Computed values

T1-phase NaNbO$_{3}$ / DFT (PBE) / density: 4.476 g/cm³ / mean distance to the nearest neighbour: 2.097 Å / lattice constant a: 7.814 Å / lattice constant b: 7.890 Å / lattice constant c: 7.891 Å / shortest distance from Nb to another atom: 1.995 Å; vs expt.: NaNbO3 (lueshite, Pbcm): density = 4.575 g/cm³ (X-ray density)
ZrSi (Cmmm) / DFT (PBEsol) / density: 5.648 g/cm³ / mean distance to the nearest neighbour: 2.734 Å / lattice constant a: 3.888 Å / lattice constant b: 4.694 Å / lattice constant c: 3.844 Å / mean distance from the Zr site to its 12 nearest neighbours: 2.938 Å; vs expt.: ZrSi (Pnma): density = 5.6 g/cm³